First-principles data

a-InGaZnO4 (low density, 4.75 g/cc), O atom (bonded to 1 Ga and 3 Zn; 3.88 Å from the defect) at an O vacancy (charge +2; the missing O was bonded to 1 In, 1 Ga and 1 Zn; nearest metals Zn at 1.9 Å, In at 2.2 Å, Ga at 2.5 Å, Ga at 3.2 Å and Ga at 3.3 Å) by LAK on r2SCAN geometries (remark: such values missed their lab check; a learned potential made the glass) => ¹⁷O NMR quadrupolar coupling parameter C_Q 2.03 MHz